First-principles data

[r2SCAN+rVV10] CdAlBiTe (R3m): theoretical density = 5.98 g/cm^3, formation energy with respect to competing phases = 12 meV per atom, cohesive energy = 2.78 eV per atom
[DFT (r2SCAN)] In2TeO6 (P321): theoretical density = 6.76 g/cm^3, formation energy with respect to competing phases = -96 meV per atom, cohesive energy = 4.26 eV per atom
[DFT (r2SCAN)] ThAl3 (P63/mmc): theoretical density = 6.12 g/cm^3, formation energy with respect to competing phases = -36 meV per atom, cohesive energy = 4.61 eV per atom, electronic DOS g(E_F) = 0.55 per eV per atom; vs lab value: density = 6.14 g/cm³ (hexagonal, powder, experimental density; X-ray density is identical)
[r2SCAN+rVV10] CaPb3Se4 (Cmmm): theoretical density = 7.17 g/cm^3, formation energy with respect to competing phases = 15 meV per atom, cohesive energy = 3.86 eV per atom
[r2SCAN+rVV10] Li2SnS3 (Cc): theoretical density = 2.90 g/cm^3, formation energy with respect to competing phases = 16 meV per atom, cohesive energy = 3.71 eV per atom; vs lab value: Li2SnS3 (monoclinic, C2/c): density = 3.507 g/cm³ (X-ray density)
[DFT (r2SCAN)] LaNbSi3 (P63/mmc): theoretical density = 5.37 g/cm^3, formation energy with respect to competing phases = 5 meV per atom, cohesive energy = 5.55 eV per atom, electronic DOS g(E_F) = 0.51 per eV per atom
[r2SCAN+rVV10] MgCd2S3 (Cmc21): theoretical density = 3.97 g/cm^3, formation energy with respect to competing phases = 16 meV per atom, cohesive energy = 3.35 eV per atom
[DFT (r2SCAN)] La4CoSn (C2/m): theoretical density = 6.76 g/cm^3, formation energy with respect to competing phases = 42 meV per atom, cohesive energy = 4.32 eV per atom, electronic DOS g(E_F) = 0.71 per eV per atom
[r2SCAN+rVV10] Bi2GeS4 (R3m): theoretical density = 5.96 g/cm^3, formation energy with respect to competing phases = 93 meV per atom, cohesive energy = 3.38 eV per atom
[DFT (r2SCAN)] MgAg3In3 (R3m): theoretical density = 7.76 g/cm^3, formation energy with respect to competing phases = 47 meV per atom, cohesive energy = 2.57 eV per atom, electronic DOS g(E_F) = 0.28 per eV per atom
[r2SCAN+rVV10] Zr5Sn4 (P63/mcm): theoretical density = 7.77 g/cm^3, formation energy with respect to competing phases = -41 meV per atom, cohesive energy = 5.56 eV per atom, electronic DOS g(E_F) = 0.47 per eV per atom
[DFT (r2SCAN)] TiGe4O10 (P-1): theoretical density = 5.79 g/cm^3, formation energy with respect to competing phases = 22 meV per atom, cohesive energy = 5.34 eV per atom
[r2SCAN+rVV10] orthorhombic LaGaO3 (Pnma): theoretical density = 7.28 g/cm^3, formation energy with respect to competing phases = -45 meV per atom, cohesive energy = 6.21 eV per atom; vs lab value: density = 7.208 g/cm³ (perovskite, from unit-cell volume)
[DFT (r2SCAN)] ZrSnTe4 (P2/m): theoretical density = 5.84 g/cm^3, formation energy with respect to competing phases = 81 meV per atom, cohesive energy = 3.57 eV per atom, electronic DOS g(E_F) = 0.33 per eV per atom
[DFT (r2SCAN)] InAsO3 (R3m): theoretical density = 5.07 g/cm^3, formation energy with respect to competing phases = 39 meV per atom, cohesive energy = 4.28 eV per atom
[r2SCAN+U] MnVO4 (Cmcm): theoretical density = 3.99 g/cm^3, formation energy with respect to competing phases = 29 meV per atom